Calculations on wurtzite InN (P63mc) (+2.25% biaxial strain in the (0001) plane, other dimensions held) with SCAN yield an energy relative to the unstrained cell of 13.02 meV/atom and a mean in-plane stress, positive in tension of 6.472 GPa.